{"formula": "cubic SrLaFeTiO6", "sg": "F-43m, no. 216", "case": "-0.75% uniaxial strain along [111]", "xc": "CHGNet 0.3.0 (machine-learned potential)", "volume [Å3/atom]": 12.3}
{"formula": "monoclinic HfGeTi2O8", "sg": "P2, no. 3", "xc": "CHGNet 0.3.0+D3(BJ) (machine-learned potential)", "volume [Å3/atom]": 11.9}